Simulation summary

rev-vdW-DF2 + harmonic transition-state theory predicts that F diffusion into the Si-terminated CoSi2(111) surface (10.1 at./nm² of adsorbed F (5 per simulation cell), weakest-bound atom migrating from the shallower (≤ 2.58 Å) to the deeper (2.58–5.16 Å) subsurface region, most stable site in each, others as surface spectators) (remark: not checked against measurements; the thin clean slab is slightly more stable with its upper planes slid; a whole plane shifted sideways, so it may depend on the slab's size; metastable, as a structure with a displaced host atom lies lower) has a log₁₀ k (T = 200 °C, k in s⁻¹) of 7.4, a log₁₀ k (T = 300 °C, k in s⁻¹) of 8.4 and a log₁₀ k (T = 400 °C, k in s⁻¹) of 9.0.
r2SCAN gives the Ta-B pair (Ta on Cu's site and interstitial B) in Cu (Fm-3m) (108-site supercell, 2.16 Å apart, sharing 4 host neighbours, B beside 5 Cu) a relaxation volume difference ΔΩ_rel (pair minus sum of isolated defects) of 0.9 Å³, a greatest distance moved by a host atom of 0.35 angstrom, a QTAIM atomic charge q(Ta) of 1.22 e, a d_min(Ta-Cu) of 2.56 angstrom, an off-centre shift of tantalum relative to its lattice site of 0.13 angstrom and a QTAIM atomic charge q(B) of -0.47 e.
PBEsol ΔSCF on r²SCAN+rVV10 geometries gives a Cl atom (in Cl2Hf; bonded to Hf, and to Ti of the surface) of the adsorbed product of the step HfCl3* → HfCl2* + Cl* (earlier: HfCl4 dissociates at its bond to Cl) on bare, unpassivated (101) surface of the anatase polymorph of TiO2 (surface concentration Γ = 0.86 nm⁻²) (remark: not checked against measurements; the product may have lower forms) a Cl 2p3/2 binding energy shift relative to Cl bonded to Hf in gas-phase HfCl4 of -1.87 eV.
RPBE predicts that a defect pair of an As-for-Si substitution and a missing Si atom (As_Si–v_Si) in fluorite-type NiSi2 (in the lowest-energy configuration along its migration path) (remark: not checked against measurements) has an Ω_rel of -4.6 Å³.
HSE06 gives an N vacancy near the interface of pseudomorphic Al0.5Ga0.5N on GaN(0001) (6.2 Å into the GaN from interface 2, the N face, (000-1), of GaN against Al0.5Ga0.5N, at a site bonded to 4 Ga) (remark: one site in one model; a metastable level; this method missed its lab check) a thermodynamic charge-state transition energy (+3/+2) from the valence band top of GaN of 0.50 eV, a thermodynamic transition level (+3/+2), energy below the conduction band edge of GaN of 2.71 eV, a thermodynamic charge-state transition energy (+3/+2) from the valence band top of Al0.5Ga0.5N of 0.72 eV, a thermodynamic transition level (+3/+2), energy below the conduction band edge of Al0.5Ga0.5N of 3.42 eV, a thermodynamic charge-state transition energy (+2/+1) from the valence band top of GaN of 0.41 eV and a thermodynamic transition level (+2/+1), energy below the conduction band edge of GaN of 2.80 eV.
transition-state theory on r²SCAN+rVV10 predicts that the reaction C5HF6O2* + H* → Hhfac at a full inhibitor layer of hexafluoroacetylacetone (enol) (bound by Hhfac + OH* → C5HO2F6* + H2O; 2.5 per nm²) on a-HfO2 with a surface OH coverage of 6.7 per nm² (1.19 nm² periodic slab model) (remark: this method missed its lab check on layers' densities and losses; one patch of a glass that a learned potential made) has a log10(net TOF / s⁻¹) at 150 °C, without competing reactions of -8.5, a log10(net TOF / s⁻¹) at 250 °C, without competing reactions of -3.5, a log10(net TOF / s⁻¹) at 350 °C, without competing reactions of -0.7 and a log10(net TOF / s⁻¹) at 450 °C, without competing reactions of 1.3.
r²SCAN+rVV10 predicts that cleavage along the (0001) plane of MoS2 (P63/mmc, hexagonal) (polytype: 2H, plane spacing at the cut: 3.10 Å, termination: S on each face) has a normal traction T_n at rigid opening δ = 1.05 Å of 1.60 GPa, a normal traction T_n at rigid opening δ = 1.4 Å of 1.28 GPa, a normal traction T_n at rigid opening δ = 1.9 Å of 0.88 GPa, a normal traction T_n at rigid opening δ = 2.6 Å of 0.53 GPa and a normal traction T_n at rigid opening δ = 3.6 Å of 0.27 GPa.
DD-RSH-CAM gives Mg in an interstitial position (Mg_i) in ordered Hf0.5Zr0.5O2 (P-1, triclinic) (alloy with ordered site occupancies) (remark: the carriers may be the host's own; a lower state may be missing; a further charge may be stable; this method missed its lab check) a most positive stable charge state of 2 e and a lowest thermodynamically stable charge state of 0.00 e.
CCSD(T)-corrected RPA+rSE//r²SCAN+rVV10 gives H2S on α-cristobalite SiO2 (101) with 4.9 F per square nanometre (intact molecule, surface coverage 0.61 nm^-2) (remark: not checked against measurements) an adsorption energy E_ads (negative = exothermic) of -0.21 eV.
ωB97X-D3(BJ) predicts that gaseous MoCl4(OEt)⁻ (triplet, anion of: tetrachloro(ethoxo)molybdenum) has a minimum center–ligand bond length r(Mo–Cl) of 2.293 angstrom, a maximum centre-to-ligand Mo–Cl distance of 2.416 angstrom, a r(Mo-O) of 1.847 angstrom, a Cl-Mo-Cl bond angle (min.) of 88 deg, a max. bond angle Cl-Mo-Cl of 178 deg and a θ_min(Cl–Mo–O) of 91 deg.
rev-vdW-DF2 predicts that MoCl3 on the (111) surface of molybdenum (remark: this method missed its lab check on binding energies; some starts fell apart, so it may be short-lived) has a harmonic free energy of adsorption at 10 Pa and 200 °C of -5.75 eV, a harmonic free energy of adsorption at 10 Pa and 300 °C of -5.46 eV and a harmonic free energy of adsorption at 10 Pa and 400 °C of -5.17 eV.
LAK ΔSCF on r²SCAN geometries predicts that an O atom (bonded to 3 Hf at 2.04 to 2.12 Å; 2.8 Å from the defect's centre; 4.5 Å into the monoclinic HfO2(010) from the electrode's outer plane) at Cl on O's site (2.1 Å into the monoclinic HfO2(010) from the electrode's outer plane) in a stack of monoclinic HfO2(010) between W(110) electrodes with 5.6 more O per nm² (remark: atoms' shifts narrowly missed their lab check; one small model of the interface; includes a wider rearrangement of the stack; atoms move off their sites) has an O 1s binding energy shift with respect to the same atom without the defect of -0.72 eV.
harmonic transition-state theory on rev-vdW-DF2 gives the surface reaction CHNH(ads) → CH(ads) + NH(ads) on Mo/N-terminated β-Mo2N(001) (remark: this method missed its lab check on barriers) a log10 of the forward rate constant in s⁻¹ at 200 °C of -4.1, a log10 of the forward rate constant in s⁻¹ at 300 °C of -1.0, a log10 of the forward rate constant in s⁻¹ at 400 °C of 1.2 and a log10 of the reverse rate coefficient in s⁻¹ per surface site at 300 °C, for unit coverages of the reacting species of -9.5.
PBEsol gives Ca in an interstitial position (Ca_i) in β-SiC (in the lowest-energy configuration along its migration path) (remark: a rival form or path lies close; not checked against measurements) a ΔV_rel (q = +2, E_F = E_V) of 20.7 Å³ and a relaxation volume in charge state +2 with the Fermi level at the conduction band minimum of 19.4 Å³.
r²SCAN+rVV10 gives the dimer-reconstructed Si(100)-(2×1) surface, each dimer atom capped by one H, after uptake of 1.7 HCl nm⁻² (in-plane supercell area: 1.18 nm2) (remark: a rebuilt layer, which a real surface needn't reach) a mean Bader charge of added Cl bonded to 1 Si of -0.77 e and a mean Cl-Si bond length for added chlorine bonded to 1 Si of 2.077 angstrom.
scalar-relativistic LDA gives an isolated pair of neutral He and Be atoms (lowest electronic state found, classical scattering by the repulsive part of the potential, by centre-of-mass energy) (remark: not checked against measurements) a momentum-transfer cross section at 100 eV of 0.539 Å², a momentum-transfer cross section at 300 eV of 0.186 Å² and a momentum-transfer cross section at 1000 eV of 0.0421 Å².